DFT results

Compound  Space group  Case  Method  Mean nearest-neighbour (NN) spacing [Å]  Film thickness t from the outermost nuclear positions [Å]  Shortest interatomic distance [Å]
rhombohedral La2PTe  R3m, rhombohedral  (11-20) surface, 12.7 Å slab  r²SCAN  2.954  11.08  2.794